First-principles data

At the r2SCAN on r2SCAN+rVV10 geometries level, a C atom (in C14H17Ru; bonded to H, 2 C and Ru; one of 5 alike) of the adsorbed product of the step Ru(EtCp)2 → C14H17Ru* + H* (Ru(EtCp)2 dissociates at a C-H bond of an ethyl's CH3) on Ru(0001) (clean surface) (adsorbed at an areal density of 0.99/nm²) (remark: the product may have lower forms) shows a Bader charge of C (ground state) of -0.15 e and a range of the initial-state C 1s shifts over the like atoms (highest less lowest) of 0.34 eV.
According to r2SCAN on r2SCAN+rVV10 geometries, a C atom (in C5HF6O2; bonded to O and 2 C; one of 2 alike) of reacted hexafluoroacetylacetone (enol) (split into C5HF6O2 (on Hf) and H (on O)) on hydroxylated (-111) face of monoclinic-phase HfO2 bearing 2.3 terminal and 2.3 bridging OH groups per square nanometer (adsorbed at an areal density of 0.76/nm²) (remark: other products may be lower) has a Bader charge of C (ground state) of 0.92 e.
At the r2SCAN on r2SCAN+rVV10 geometries level, a C atom (bonded to H and 2 C, and to Al of the surface; one of 2 alike) of intact adsorbed MgCp2 on clean (0001) face of Al2O3 in the alpha phase (adsorbed at an areal density of 0.73/nm²) (remark: partly dissociated, with a bond stretched by over 18%) shows a Bader charge of C (ground state) of -0.47 e, a Bader charge of C (with the core hole, counting its charge) of -1.41 e, an adsorbate's gain of Bader electrons with the core hole (which overstates the charge transfer) of 0.13 and a range of the initial-state C 1s shifts over the like atoms (highest less lowest) of 0.09 eV.
At the r2SCAN on r2SCAN+rVV10 geometries level, a C atom (bonded to 3 H and C) of intact adsorbed acetic acid on Ir(111) with one fcc-bound O atom per four top-layer Ir atoms (2×2 periodicity) (adsorbed at an areal density of 0.98/nm²) (remark: at best metastable, as a reacted form is lower; the hole is probably overscreened in this small cell) shows a Bader charge of C (with the core hole, counting its charge) of -1.11 e and an adsorbate's gain of Bader electrons with the core hole (which overstates the charge transfer) of 0.39.
According to r2SCAN on r2SCAN+rVV10 geometries, a C atom (in C2H5Zn; bonded to 3 H and C) of reacted ZnEt2 (split into C2H5Zn (on Al) and C2H5 (on Al)) on bare Al(111) (coverage 0.91 per nm²) (remark: other products may be lower; a charge-transfer final state, so the main line may lie higher) has a Bader charge of C (with the core hole, counting its charge) of -1.09 e and an adsorbate's gain of Bader electrons with the core hole (which overstates the charge transfer) of 0.62.
At the r2SCAN on r2SCAN+rVV10 geometries level, a C atom (in C8H18MoN2; bonded to N and 3 C; C-N 1.45 Å, C-C 1.53 Å) of the adsorbed product of the step O-H* + O-Mo(NtBu)2(NMe2)* → (O)2Mo(NtBu)2* + HNMe2 (earlier: Mo(NtBu)2(NMe2)2 binds at O-H and loses NMe2 as HNMe2) on amorphous SiO2 surface with OH at an areal density of 4.1 nm⁻² (adsorbed at an areal density of 0.69/nm²) (remark: one small patch, and a learned potential made the glass; the surface is metastable, as it has a lower form; the product may have lower forms) shows a Bader charge of C (ground state) of 0.41 e, a Bader charge of C (with the core hole, counting its charge) of -0.69 e and an adsorbate's gain of Bader electrons with the core hole (which overstates the charge transfer) of 0.13.
At the r2SCAN on r2SCAN+rVV10 geometries level, a C atom (bonded to 3 C and Ru; one of 2 alike) of intact adsorbed tricarbonyl(2,3-dimethylbutadiene)ruthenium on W(110) (clean surface) (adsorbed at an areal density of 0.88/nm²) (remark: at best metastable, as a reacted form is lower) shows a Bader charge of C (ground state) of -0.09 e.
According to r2SCAN on r2SCAN+rVV10 geometries, a C atom (bonded to H and 2 C; C-C 1.35 to 1.46 Å; the lower in binding energy of 2 such) of gaseous 1-ethylcyclopentadiene (EtCpH) (isolated, in vacuum) has a Bader charge of C (ground state) of -0.10 e and a Bader charge of C (with the core hole, counting its charge) of -1.24 e.
At the r2SCAN level, interstitial C in CoSi in P213 (most stable site, C next to 2 Si and 3 Co) shows a Bader charge of C of -1.93 e and a Bader volume of C of 9.9 Å³.
At the r2SCAN on r2SCAN+rVV10 geometries level, a C atom (in C6H18N3O3Zr; bonded to 2 H, N and O) of the adsorbed product of the step O-Zr(NMe2)3* + O3 → O-Zr(NMe2)2(NMeCH2-OOOH)* (earlier: Zr(NMe2)4 binds at O-H and loses NMe2 as HNMe2) on hydroxylated (-111) face of monoclinic-phase ZrO2 bearing 4.5 bridging OH groups per square nanometer (adsorbed at an areal density of 0.75/nm²) (remark: the product may have lower forms) shows a Bader charge of C (ground state) of 0.80 e, a Bader charge of C (with the core hole, counting its charge) of -0.29 e and an adsorbate's gain of Bader electrons with the core hole (which overstates the charge transfer) of 0.17.
At the r2SCAN on r2SCAN+rVV10 geometries level, a C atom (bonded to H, 2 C and Hf; one of 5 alike) of intact adsorbed HfCp(NMe2)3 on Rh(111) (clean surface) (adsorbed at an areal density of 1.01/nm²) shows a Bader charge of C (ground state) of -0.21 e and a range of the initial-state C 1s shifts over the like atoms (highest less lowest) of 0.13 eV.
According to r2SCAN, an interstitial carbon atom at an extrinsic-type stacking fault lying in the (111) plane of cubic copper in No. 225 has a Bader charge of C (on the lowest site in the fault) of -1.01 e, a distance from C to its nearest atom (on the lowest site in the fault) of 1.906 Å, a Bader charge of C (far from the fault) of -1.01 e, a distance from C to its nearest atom (far from the fault) of 1.906 Å and a relaxation volume (far from the fault) of 9.6 Å³.
According to r2SCAN on r2SCAN+rVV10 geometries, a C atom (in C6H15NSi; bonded to 3 H and C; one of 4 alike) of reacted SiH3(NiPr2) (split into C6H15NSi (on Al and Ru) and 2 × H (on Ru)) on pristine RuAl(110) (adsorbed at an areal density of 1.00/nm²) (remark: other products may be lower; the hole is probably overscreened in this small cell; a charge-transfer final state, so the main line may lie higher) has a Bader charge of C (with the core hole, counting its charge) of -1.10 e and an adsorbate's gain of Bader electrons with the core hole (which overstates the charge transfer) of 0.56.
At the r2SCAN on r2SCAN+rVV10 geometries level, a C atom (in C5H9O2; bonded to 3 H and C; one of 2 alike) of reacted acetylacetone (enol) (turned into C5H9O2 (with H from the slab, on Si)) on dimerized Si(100) (2×1) with a monolayer of H, one on each dimer atom (adsorbed at an areal density of 0.85/nm²) (remark: other products may be lower) shows a Bader charge of C (ground state) of 0.05 e, a Bader charge of C (with the core hole, counting its charge) of -1.09 e and an adsorbate's gain of Bader electrons with the core hole (which overstates the charge transfer) of 0.11.
According to r2SCAN, the O_C–H_i pair in 4H-carborundum (4H polytype, charge +1, on the C site with 4 Si at 1.88 to 1.90 Å, atom: C with 4 Si at 1.88 to 1.93 Å, 3.1 Å from the defect) has a Bader charge of C (ground state) of -2.70 e and a change in the Bader charge of C (from the perfect crystal) of 0.03 e.
According to r2SCAN on r2SCAN+rVV10 geometries, a C atom (in CO; bonded to O, and to 3 Co of the surface) of the adsorbed product of the step Ru(dmbd)(CO)3 → Ru(dmbd)(CO)2* + CO* (dmbd = 2,3-dimethylbutadiene) on Co(0001) (clean surface) (adsorbed at an areal density of 1.19/nm²) (remark: the product may have lower forms) has a Bader charge of C (ground state) of 0.56 e, a Bader charge of C (with the core hole, counting its charge) of -0.10 e, a local spin moment of C (ground state) of -0.06 μB, a local spin moment of C (with the core hole) of -0.15 μB and an adsorbate's gain of Bader electrons with the core hole (which overstates the charge transfer) of 1.14.
According to r2SCAN on r2SCAN+rVV10 geometries, a C atom (bonded to 3 H and O; one of 4 alike) of intact adsorbed Hf(OMe)4 on β-Si3N4(0001) slab terminated by 6.0 NH2 and 6.0 NH per square nanometer of surface (adsorbed at an areal density of 0.67/nm²) has a Bader charge of C (ground state) of 0.54 e, a Bader charge of C (with the core hole, counting its charge) of -0.53 e, an adsorbate's gain of Bader electrons with the core hole (which overstates the charge transfer) of 0.08 and a range of the initial-state C 1s shifts over the like atoms (highest less lowest) of 0.17 eV.
At the r2SCAN on r2SCAN+rVV10 geometries level, a C atom (in C4H4S; bonded to H and 2 C, and to Mo of the surface; C-C 1.43 to 1.44 Å, C-surface Mo 2.25 Å) of reacted thiophene (rearranged) on Mo(110) (clean surface) (adsorbed at an areal density of 0.89/nm²) (remark: other products may be lower) shows a Bader charge of C (ground state) of -0.15 e, a Bader charge of C (with the core hole, counting its charge) of -1.25 e and an adsorbate's gain of Bader electrons with the core hole (which overstates the charge transfer) of 0.83.
At the r2SCAN on r2SCAN+rVV10 geometries level, a C atom (bonded to 3 H and C; one of 2 alike) of intact adsorbed ZnEt2 on bare MgO(100) (coverage 0.71 per nm²) shows a Bader charge of C (ground state) of 0.04 e, a Bader charge of C (with the core hole, counting its charge) of -1.07 e and an adsorbate's gain of Bader electrons with the core hole (which overstates the charge transfer) of 0.11.
At the r2SCAN on r2SCAN+rVV10 geometries level, a C atom (in C4H10AlO; bonded to 3 H and C; one of 2 alike) of the adsorbed product of the step N-H* + AlMe2(OiPr) → N-AlMe(OiPr)* + CH4 on AlN(10-10), with one NH2 on each top Al and one H on each top N (coverage 1.08 per nm²) (remark: the product may have lower forms) shows a Bader charge of C (ground state) of -0.01 e, a Bader charge of C (with the core hole, counting its charge) of -1.10 e and an adsorbate's gain of Bader electrons with the core hole (which overstates the charge transfer) of 0.10.
At the r2SCAN on r2SCAN+rVV10 geometries level, a C atom (bonded to 3 H and Si; one of 3 alike) of intact adsorbed SiMe3Cl on bare TiN(100) (coverage 0.86 per nm²) (remark: at best metastable, as a reacted form is lower; the hole is probably overscreened in this small cell) shows a Bader charge of C (with the core hole, counting its charge) of -1.51 e and an adsorbate's gain of Bader electrons with the core hole (which overstates the charge transfer) of 0.55.
At the r2SCAN on r2SCAN+rVV10 geometries level, a C atom (bonded to H and 2 C; one of 3 alike) of intact adsorbed pyridine on Si0.5Ge0.5(100)-p(2×2) (clean, asymmetric-dimer model) (adsorbed at an areal density of 0.82/nm²) (remark: one random arrangement of the alloy) shows a Bader charge of C (ground state) of 0.17 e and a range of the initial-state C 1s shifts over the like atoms (highest less lowest) of 0.28 eV.
According to r2SCAN, the C_B–O_N pair in cubic boron nitride in No. 216 (charge 0, atom: C with 3 N at 1.46 to 1.47 Å, part of the defect) has a Bader charge of C (ground state) of 0.75 e.